{"formula": "InGeTe3", "sg": "P-31m, no. 162", "xc": "DFT-HSE06", "calculated least direct gap [eV]": 1.30, "calculated band gap with spin-orbit coupling [eV]": 0.77}